DFT results

Q: What does TASK give for interstitial H near the Si(001)/Si4O5N2 interface (0.9 Å into the Si from interface 2, bonded to 1 N at charge +1, bonded to 1 Si at charge -1) (remark: one site in one model; its depth differs with its charge; the same calculation in HSE06 missed its lab check)?
A: The E(+1/-1) − EV, with EV of Si is 0.67 eV.

Q: What does PBEsol at r²SCAN's lattice give for C on Si's site in 4H-SiC [P63mc] (4H polytype, charge 0, C3v symmetry, local vibrational mode: the 2nd highest of 3, 2-fold degenerate, in a phonon gap) (remark: its lab check passed, but had no case like this)?
A: The harmonic frequency is 711 cm⁻¹.